rev-vdW-DF2//r2SCAN+rVV10 gives the reaction [C2H5O]* + Hf(NMe2)4 → NMe2* + [C2H5O]Hf(NMe2)3 (Hf(NMe2)4 = tetrakis(dimethylamido)hafnium) at a full inhibitor layer of ethanol (bound by EtOH → C2H5O* + ½ H2; 6.7 per nm²) on pristine TiN(100) (1.78 nm² cell) (remark: not checked against measurements; from a constrained structure, not a true saddle) a transition-state energy (relative to the separated reactants) of 3.97 eV and an activation barrier (from the adsorbed state) of 4.46 eV.